Calculated properties

[TM] ScZnIn2, (001)-oriented film, ~7 Å slab cut parallel to {0001} of the hexagonal parent structure, with Ga occupying the outermost In sites: WF = 3.8 eV
[LAK] bismuth oxyselenide [I4/mmm]: computed largest energy gap near the Fermi level = 1.123 eV, computed HOMO-LUMO gap = 1.123 eV
[DFT-PBEsol] PtTa2Se6, substitutional tin impurity at the tantalum site in a sheet, 1 out of 6 (remark: doubtful): substitution energy E_sub = 3.1 eV
[HSEsol] Ba3Hf2MnO9 [P-3m1], neutral interstitial hydrogen atom, supercell of 30 atoms: computed largest energy gap near the Fermi level = 2.591 eV, computed HOMO-LUMO gap = 2.591 eV, total spin magnetic moment of the cell = 7 μB, largest local spin magnetic moment μ_spin = 3.690 μB
[DFT (r2SCAN)] (10-10)-oriented CoSn8 surface [P-62m], 20.8 Å thin film: specific surface energy = 0.3 J m-2
[hybrid DFT (HSE06)] Sc4S5Se [C2/m], Ca substituting for Sc (next to 5 S and 1 Se), 12.5% Ca: computed largest energy gap near the Fermi level = 0.701 eV, computed HOMO-LUMO gap = 0.000 eV
[DFT (r2SCAN)] beryllium monoxide [Pm-3n]: unit-cell parameter a = 4.642 Å
[DFT (r2SCAN)] SnPtO4, isolated sheet: IP = 7.7 eV
[PBEsol+DMFT] Cr2InSe4 [I4_1/amd]: largest screened d-shell local moment in the paramagnetic phase = 3.491 μB, maximum equal-time d-shell moment = 3.680 μB
[DFT (r2SCAN)] MgTaPt2, (110)-oriented film, approx. thickness 12 Å, Cd instead of the outermost Mg: D(E) averaged from about 0.2 eV below to about 0.2 eV above E_F = 0.561 states/eV per atom
[r2SCAN+SOC] Rb2LiRhBr6 [P-3m1], (11-20) surface, 10.9 Å film (remark: doubtful: it includes the strain energy of another functional's geometry): specific surface energy = 0.2 J m-2
[rVV10] VSn2S2Se4 [Cm]: unit-cell parameter a = 19.99 Å, length of lattice vector b = 3.720 Å, unit-cell edge length c = 5.873 Å, ρ_calc = 5.083 g/cm3, average nearest-neighbor distance ⟨d_NN⟩ = 2.577 Å, interaxial angle β in the conventional cell = 90.78 °